Calculations on TiVWFe5Co4 (P1, #1) with r²SCAN (remark: doubtful: it includes the strain energy of another functional's geometry) yield a mixing enthalpy with respect to R3m TiVWCo9 and R3m TiVWFe9 of -34.36 meV/atom.